When ordered Mg0.5Hg0.5Te (#115) is calculated with SOGGA, the energy of mixing ΔE_mix (reference states: HgTe and MgTe, both in space group F-43m) is 13.97 meV per atom. We ran revPBE0 on MgHg3Te4 (P-43m) (remark: doubtful: it includes the strain energy of another functional's geometry) and found that its energy of mixing ΔE_mix (reference states: HgTe and MgTe, both in space group F-43m) is 6.307 meV per atom.